DFT results

compound & symmetry & system & method & remark & result \\
\hline
cubic gallium phosphide & - & Cu$_{Ga}$ defect, charge 0, spin 1, about C3v symmetry, nucleus: P with 1 Cu at 2.31 Å and 3 Ga at 2.34 to 2.37 Å, 2.31 Å from the atom with the most spin, mean of 3 alike & DD-PBE0 on HSE06 geometries & sensitive to the k-mesh; the isotropic part lacks core polarization & ³¹P Fermi contact hyperfine constant 73.7 MHz; anisotropic part of the ³¹P hyperfine tensor, (A∥ − a$_{iso}$)/2 36.0 MHz \\
CCCH$_{2}$CC(O)O(ads) → CCH$_{2}$CC(O)O(ads) + C(ads) on Ir(100) & - & - & harmonic transition-state theory on rev-vdW-DF2 & this method missed its lab check on barriers & log10 k$_{fwd}$ (s⁻¹) at 200 °C 4.7; log10 k$_{fwd}$ (s⁻¹) at 300 °C 6.2; log10 k$_{fwd}$ (s⁻¹) at 400 °C 7.2; log10 of the backward rate constant in site⁻¹ s⁻¹ at 300 °C and unit coverages 0.9 \\
the reaction Al(iPr-amd)(CH3)* → Al(iPr-amd)* + CH3* on Al/Cu-terminated θ-CuAl2(101) & - & iPr-amd: N,N'-diisopropylacetamidinate & r2SCAN+rVV10//rev-vdW-DF2 & this method puts whole depositions too far uphill & energy of reaction with all species adsorbed separately 0.41 eV \\
clean Ta-terminated θ-TaN(0001) & - & ordered monolayer of the thiol C18H38S (R-SH → RS* + ½ H2, R = octadecyl), 5.38 molecules/nm², 2 per cell & rev-vdW-DF2 & this kind of calculation missed its lab check & d$_{SAM}$ (top uncoated-surface atom to top adsorbate atom, excl. H) 22.8 angstrom \\
oxidation of the Si-H bond of SiF$_{3}$-H by H$_{2}$O$_{2}$ in aqueous HF & - & stepwise oxidation by 1 molar preassociated etchant with 3 added explicit waters & LC-ωPBE-D3(BJ)/SMD//B3LYP-D4 & this method missed its lab check & overall free-energy barrier ΔG‡ (25 °C, largest climb from the reactants or any earlier minimum) 96.5 kJ mol⁻¹; log10 of the per-bond transition state theory rate in s⁻¹ at 25 °C with 1 M preformed etchant complex -4.1 \\
orthorhombic zirconium disilicide (ZrSi$_{2}$) & Cmcm & Si vacancy migration, self-diffusion, c < a < b setting, each rich limit at the elemental reference or where the vacancy formation energy reaches zero, other phases ignored & r2SCAN & this method missed its lab check; diffusion in real samples may be far faster & diffusion activation energy at the equilibrium vacancy concentration under Zr-rich conditions 1.35 eV; diffusion activation energy at the equilibrium vacancy concentration under Si-rich conditions 2.14 eV \\
the reaction (CH3)3CNH2* → CH3C(CH2)(CH3)NH2* + H* on Mo(110) precovered with 1.8 CH2CHCHCH2 per nm² & - & 1.12 nm² cell & harmonic transition-state theory on optB88-vdW//rev-vdW-DF2 & the same calculation in rev-vdW-DF2 missed its lab check on clean surfaces' barriers; the layer has a lower arrangement that the search missed; any barrier to entering the layer is left out; may be too fast, as any rise to the separated fragments isn't counted & log10(reaction probability per collision from the gas) at 300 °C, site blocking by the layer ignored -0.1 \\
mono-THF adduct MoCl$_{5}$(thf) dissociating in the gas phase to MoCl$_{5}$ and free tetrahydrofuran & - & thf: tetrahydrofuran & ωB97M-V//ωB97X-D3(BJ) & not checked against measurements & bond dissociation energy (BDE) at 0 K 0.89 eV \\
In-Ga-Zn oxide (amorphous, 1:2:1 metal atomic ratio) & - & O atom (bonded to 2 In and 2 Ga; 3.50 Å from the defect) at an O vacancy holding two H (charge 0; as two H on metals; the missing O was bonded to 2 In, 1 Ga and 1 Zn; nearest metals Zn at 2.1 Å, In at 2.2 Å, Ga at 2.3 Å, In at 2.4 Å and In at 3.3 Å) & LAK on r2SCAN geometries & such values missed their lab check; a learned potential made the glass & ¹⁷O quadrupole coupling C_Q (eQV_zz/h) 1.94 MHz \\
BeTe & F-43m & in tension along [110], other stresses relaxed & r2SCAN & - & true axial stress σ$_{t}$ under 30% tensile strain 11.5 GPa; true axial stress σ$_{t}$ under 32.5% tensile strain 11.2 GPa \\
second transition state in the aqueous cleavage of the Si-O bond of Si(OH)3-OCH3 (a cluster model of deposited SiO2) by H3PO4 & - & 3 further explicit waters, etchant at 1 mol/L, associative path; at this point: H transfer & B3LYP-D4/C-PCM & - & Si–O(leaving group) distance 1.733 angstrom; imaginary-mode frequency ν$_{i}$ (magnitude) 262 cm⁻¹ \\
missing O atom with N added, near the boundary of amorphous Al$_{2}$O$_{3}$ on amorphous InGaZnO$_{4}$ & - & at a depth of 2.0 Å in amorphous Al$_{2}$O$_{3}$ from interface 2 & HISS & one site in one model; the same calculation in HSE06 missed its lab check & ε(+1/0) − E$_{VBM}$, a-InGaZnO$_{4}$ 2.35 eV \\
amorphous InGaZnO$_{4}$ cooled from the melt at 3 K/ps & - & O atom (bonded to 1 In, 1 Ga and 2 Zn; 3.72 Å from the defect) at interstitial H (charge +1; as a hydroxyl; nearest metals Ga at 2.4 Å, Zn at 2.5 Å, In at 2.6 Å, In at 3.1 Å and Zn at 3.1 Å) & r2SCAN & such values missed their lab check; a learned potential made the glass & ¹⁷O quadrupole coupling C_Q (eQV_zz/h) -2.01 MHz; electric field gradient asymmetry parameter 0.81 \\
otherwise clean Ge(001)-2×1 & - & reaction SiCl3* → SiCl2* + Cl* (decomposition of an adsorbed fragment; the group's Cl moves to a surface Ge atom that is bonded to its site, and its Si atom bonds to a surface Ge atom that is bonded to its site) at neighbouring atoms of two dimers in one row (Ge-SiCl3 and Ge-Cl), 2.56 nm² cell & r2SCAN+rVV10 & a state with two lone dangling bonds may have a lower, spin-polarized form & zero-point energy correction to the reaction energy -0.01 eV \\
wurtzite GaN & P63mc & Mn on Ga's site next to interstitial H, charge 0, spin 5/2, about C3v symmetry, nucleus: Ga with 4 N at 1.93 to 1.95 Å, 3.85 Å from the atom with the most spin, mean of 3 alike & HSE06 & - & ⁶⁹Ga quadrupole coupling constant 11.6 MHz; asymmetry parameter η 0.12; net spin within the atom's Voronoi cell 0.000 electrons \\
cubic ScAl & Pm$\bar{3}$m & Cd diffusing by the vacancy mechanism, Al-site substitutional–vacancy pair, vacancy also on the Al site & r2SCAN & - & Bader charge on Cd at the saddle point -1.30 e; magnetic moment of Cd at the transition state 0 μB; transition-state relaxation volume 14.5 Å3; shortest Cd-Sc interatomic distance at the saddle point 2.93 angstrom; shortest Cd-Al interatomic distance at the saddle point 3.19 angstrom \\
SiO$_{2}$(101) (α-cristobalite, 4.9 single silanols/nm²) & - & band of the rock of CH3 bonded to C (the highest in wavenumber of 5 such; 3 modes per cell) at the reacting site after the step O-H* + Hf(OiPr)4 → O-Hf(OiPr)3* + iPrOH, A$_{cell}$ = 1.6 nm² & PBEsol & not checked against measurements; another conformer than in r2SCAN+rVV10; the product may have lower forms & IR intensity per cell from the dynamic dipole normal to the surface 2.6 km/mol \\
amorphous indium zinc oxide with an atomic In:Zn ratio of 2:1 & - & Zn atom (neighbours O at 2.05, 2.10, 2.10 and 2.23 Å; H at 1.70 Å; nearest metal Zn at 2.80 Å; 1.7 Å from the defect) at an O vacancy holding one H (charge -1; as H on metal; the missing O was bonded to 2 In and 1 Zn; nearest metals In at 1.4 Å, In at 2.0 Å, Zn at 3.1 Å, Zn at 3.2 Å and In at 3.7 Å) & r2SCAN & not checked against measurements; a learned potential made the glass; metals trap two of the electrons, and in HSE06 such forms are almost never as stable as charge +1; includes a lasting rearrangement of the glass; without the cell's charged background, about 0.2 eV higher per unit of positive charge; with the core hole its sign may differ & initial-state ΔBE(Zn 1s) vs. the Zn mean in the defect-free film 0.45 eV; initial-state chemical shift of the Zn 1s XPS binding energy from the same atom's defect-free value 0.40 eV \\
hexagonal silicon carbide (SiC) & P6$_{3}$mc & wurtzite, uniaxial tension along [2$\bar{1}$$\bar{1}$0], all other stress components relaxed & PBEsol & the same calculation in r2SCAN missed its lab check & theoretical tensile strength, taken at the first true-stress peak 58.1 GPa \\
single MoS$_{2}$ sheet & - & one impact of a neutral 75 eV Ar atom, θ = 0°, impact point 0.1 Å from the topmost atom, S, trajectory 0.10 Å from top-level S and 1.73 Å from Mo lying 1.6 Å beneath the top, T = 0 K & r2SCAN+rVV10 on r2SCAN geometries & not checked against measurements; a longer run might end differently; one trajectory, not a mean & post-impact energy of the relaxed slab and all species leaving it, kinetic energy excluded, with respect to the original slab and the isolated projectile 6.04 eV \\
exchange reaction WOF$_{4}$(g) + In(CH$_{3}$)$_{3}$(g) → WO(CH$_{3}$)F$_{3}$(g) + In(CH$_{3}$)$_{2}$F(g) & - & - & ωB97X-D3(BJ) & - & singlet TS entropy with respect to the isolated reactants (step 2 of 2, 298 K, 1 bar) -175.3 J/(mol K); ΔZPVE (TS minus isolated reactants, singlet PES, step 2 of 2) 6.5 kJ mol⁻¹ \\
abstraction reaction RhH(CO)$_{4}$ + CF$_{3}$ → Rh(CO)$_{4}$ + CHF$_{3}$ in the gas phase & - & - & PBE0-D3(BJ)//ωB97X-D3(BJ) & the same calculation in ωB97M-V missed its lab check on activation energies & Δ‡H at 298 K (doublet PES, referenced to separated reactants) -5.9 kJ mol⁻¹ \\
Si(001)-(2×1) slab with the remaining surface sites passivated by hydrogen & - & band of the scissor of SiH2 bonded to Cl and Ge (one mode per cell) at the reacting site after the step SiH2Cl2(g) → SiH2Cl* + Cl* (at the two atoms of one dimer (bare Si and bare Ge)), A$_{cell}$ = 2.4 nm² & r2SCAN+rVV10 & not checked against measurements; the product may have lower forms & IR intensity per cell from the dynamic dipole normal to the surface 1.1 km/mol \\
bilayer of GaSe-type Ga2SSe (Se-Ga-Ga-S from the bottom) on SnS2 in AbC AbbA stacking & - & stacking sequence read from the bottom up, capital letters denote anions, lattice-matched by strain & rev-vdW-DF2 & not checked against measurements & electrostatic potential jump from the vacuum below to the vacuum above -136.2 mV; interlayer shear mode (SM) frequency for rigid layers 17.6 cm⁻¹; interlayer breathing mode of rigid layers 29.0 cm⁻¹ \\